According to PBEsol, Al7PSb6 in I-4m2 has an elastic stiffness constant C13 of 43.11 GPa, an elastic stiffness constant C33 of 83.46 GPa, an elastic stiffness constant C44 of 38.40 GPa, a Hill-averaged Poisson ratio of 0.274, a Vickers hardness (empirical model) of 4.592 GPa and a longitudinal sound velocity vl (polycrystalline) of 4.907 km s⁻¹.

At the PBEsol level, MnCo2In3 in P4/mmm shows an elastic stiffness constant C13 of 107.2 GPa, an elastic stiffness constant C33 of 141.8 GPa, an elastic stiffness constant C44 of 86.17 GPa, a maximum site-projected spin moment of 3.085 Bohr magnetons, a Hill-averaged Poisson ratio of 0.304 and a longitudinal sound velocity vl (polycrystalline) of 4.534 km s⁻¹.

At the HSE06 level, MoFeGa in I4mm (remark: doubtful) shows an elastic stiffness constant C13 of 183.3 GPa, an elastic stiffness constant C33 of 316.6 GPa, an elastic stiffness constant C44 of 140.3 GPa, a Hill-averaged Poisson ratio of 0.295, a longitudinal sound velocity vl (polycrystalline) of 6.302 km s⁻¹ and a polycrystalline transverse sound velocity of 3.396 km s⁻¹.

At the r2SCAN level, Ca3TeO6 (tricalcium tellurate) in R-3 shows an elastic stiffness constant C13 of 59.77 GPa, an elastic stiffness constant C33 of 189.4 GPa, an elastic stiffness constant C44 of 58.52 GPa, a Hill-averaged Poisson ratio of 0.272, a longitudinal sound velocity vl (polycrystalline) of 6.838 km s⁻¹ and a polycrystalline transverse sound velocity of 3.830 km s⁻¹.